Simulation summary

Task: estimate the DFT-r2SCAN result for a (010)-oriented surface of LaRu2RhB2 [Cmmm] (terminated by a half-occupied layer of LaRh, with B beneath).
Answer: average surface stress (fxx + fyy)/2 (positive in tension) 1.6 N/m

Q: What does DFT-r2SCAN give for a (100)-oriented surface of Ta4NiP [P4/mcc] (terminated by a half-occupied layer of P, with Ta beneath)?
A: The average surface stress (fxx + fyy)/2 (positive in tension) is 2.7 N/m.

Q: What does r2SCAN+U+rVV10 give for a (001)-oriented surface of MoO(PO4) [P4/n] (O-terminated, with Mo and 4 O beneath)?
A: The average surface stress (fxx + fyy)/2 (positive in tension) is 1.1 N/m.

Task: estimate the DFT-r2SCAN result for a (010)-oriented surface of K3AuSn4 [Pmmn] (K-terminated, with Sn beneath) (remark: The ionisation energy lies outside the usual range, so it may be wrong).
Answer: average surface stress (fxx + fyy)/2 (positive in tension) 0.2 N/m

Task: estimate the DFT-r2SCAN result for the (010) surface of Bi2Si2O7 [C2/m] (ending in Bi over 2 O).
Answer: average surface stress (fxx + fyy)/2 (positive in tension) 1.5 N/m

Task: estimate the DFT-r2SCAN result for a (001)-oriented surface of TlBF4 [Pnma] (F-terminated, with F and Tl beneath).
Answer: average surface stress (fxx + fyy)/2 (positive in tension) 0.2 N/m

Q: What does r2SCAN+U+rVV10 give for a (100)-oriented surface of C14H30CoN2O16 [P-1] (O-terminated, with O and CH4O beneath)?
A: The average surface stress (fxx + fyy)/2 (positive in tension) is 0.2 N/m.

Q: What does DFT-r2SCAN give for a (001)-oriented surface of Mg5In5Ga2 [C2/m] (terminated by a half-occupied layer of MgIn2, with Mg2In beneath)?
A: The average surface stress (fxx + fyy)/2 (positive in tension) is 1.2 N/m.

Q: What does DFT-r2SCAN give for a (011)-oriented surface of La2Ru2Ga3 [P-1] (LaGa-terminated, with Ru beneath)?
A: The average surface stress (fxx + fyy)/2 (positive in tension) is 0.2 N/m.

Q: What does DFT-r2SCAN give for a (10-10)-oriented surface of Zr5ZnSb3 [P63/mcm] (Sb-terminated, with Zr beneath)?
A: The average surface stress (fxx + fyy)/2 (positive in tension) is 2.5 N/m.

Q: What does DFT-r2SCAN give for a (001)-oriented surface of YAu2GaAl [P4/nmm] (terminated by a half-occupied layer of Au, with Ga beneath)?
A: The average surface stress (fxx + fyy)/2 (positive in tension) is 1.2 N/m.

Q: What does DFT-r2SCAN give for a (100)-oriented surface of FePS [P21/c] (S-terminated, with Fe beneath)?
A: The average surface stress (fxx + fyy)/2 (positive in tension) is -0.3 N/m.

Q: What does r2SCAN+rVV10 give for a (101)-oriented surface of BiIn3Te2 [I4/mmm] (terminated by a half-occupied layer of Bi, with In beneath)?
A: The average surface stress (fxx + fyy)/2 (positive in tension) is 0.7 N/m.

Task: estimate the DFT-r2SCAN result for a (110)-oriented surface of Mg2VN3 [C2/c] (Mg-terminated, with N and Mg beneath).
Answer: average surface stress (fxx + fyy)/2 (positive in tension) -1.5 N/m

Q: What does DFT-r2SCAN give for a (100)-oriented surface of FeRh2Se4 [C2/m] (terminated by a half-occupied layer of Fe, with 2 Se beneath)?
A: The average surface stress (fxx + fyy)/2 (positive in tension) is 0.3 N/m.

Q: What does r2SCAN+rVV10 give for a (0001)-oriented surface of TlGdTe2 [R-3m] (terminated by a half-occupied layer of Tl, with Te beneath)?
A: The average surface stress (fxx + fyy)/2 (positive in tension) is 0.2 N/m.

Task: estimate the DFT-r2SCAN result for a (100)-oriented surface of Cs2Zn(N3)4 [Pca21] (Cs-terminated, with 3 N beneath).
Answer: average surface stress (fxx + fyy)/2 (positive in tension) 0.1 N/m

Q: What does DFT-r2SCAN give for a (20-1)-oriented surface of Sr2PtIn2 [C2/m] (Sr-terminated, with Sr and In beneath)?
A: The average surface stress (fxx + fyy)/2 (positive in tension) is 0.5 N/m.

Q: What does DFT-r2SCAN give for a (101)-oriented surface of Sc3CuO [P4/mbm] (Sc-terminated, with ScCuO beneath)?
A: The average surface stress (fxx + fyy)/2 (positive in tension) is 2.0 N/m.

Q: What does DFT-r2SCAN give for a (10-11)-oriented surface of ScTiN2 [R-3m] (terminated by a half-occupied layer of Sc, with N beneath)?
A: The average surface stress (fxx + fyy)/2 (positive in tension) is 0.7 N/m.

Q: What does r2SCAN+rVV10 give for a (100)-oriented surface of C2H20CuLi2N6O22P6 [P-1] (H2O-terminated, with O beneath)?
A: The average surface stress (fxx + fyy)/2 (positive in tension) is 0.0 N/m.

Q: What does DFT-r2SCAN give for a (10-10)-oriented surface of TiS [P63/mmc] (S-terminated, with 2 Ti beneath)?
A: The average surface stress (fxx + fyy)/2 (positive in tension) is 0.2 N/m.

Task: estimate the DFT-r2SCAN result for a (0001)-oriented surface of LiTbSe2 [R-3m] (terminated by a half-occupied layer of Li, with Se beneath) (remark: 4f levels left out).
Answer: average surface stress (fxx + fyy)/2 (positive in tension) -0.4 N/m

Q: What does DFT-r2SCAN give for a (101)-oriented surface of YNiAl3 [Pnma] (Al-terminated, with Al and Y beneath)?
A: The average surface stress (fxx + fyy)/2 (positive in tension) is 1.4 N/m.